Simulation summary

compound; symmetry; system; functional; theoretical energy gap [eV]; measured
SnGeO4 (100); Cmmm; 12.9 Å film; HSE06@PBE; 2.33; -
LaSi2NbO8 (100); I-4m2; 7.0 Å film; PBE0@PBE; 5.14; -
Pb3Sn2GeP6; P31m; -; PBEsol0; 1.75; -
Cd2AsCl (11-20); P3m1; 8.9 Å film; revPBE+D3(BJ); 0.82; -
Ag2In5 (001); C2/m; 21.3 Å film; r²SCAN; 0.00; -
Hf2Ta3 (100); C2/m; 13.8 Å film; LDA; 0.00; -
tetragonal NaTaO3; P4/mbm; -; r2SCAN0; 4.80; NaTaO3 (orthorhombic perovskite, Pnma): band gap = 4.0 eV
EuGe2-type barium silicide (11-20); -; 12.2 Å film; PBE; 0.00; bulk BaSi2 (orthorhombic BaSi2 type, Pnma): band gap = 1.3 eV (300 K, indirect)